{"compound": "GaInBi2", "space_group": "P3m1", "method": "PET-MAD-S 1.6 (machine-learned potential)", "lowest optical phonon at the zone centre (negative if imaginary) [cm⁻¹]": 27.14}